Computed values

| Formula | Case | Theory | Remark | Segregation energy from its most stable form, off the lattice sites beside an empty Co site, in bulk CoSi2 (negative if bound) (most stable site) [eV] |
|---|---|---|---|---|
| Ti substituting for Co at the coincidence interface of Si-terminated CoSi2(111) with N-terminated WC-type TaN(0001) | one solute atom per 0.86 nm², matched at 7:12 surface cells, rotated by 10.9°, TaN strained by -2.2% and -2.2% | r²SCAN | not checked against measurements; an idealized interface, with no sites tried inside the TaN; a lower structure may exist; the clean interface may be only metastable | -2.91 |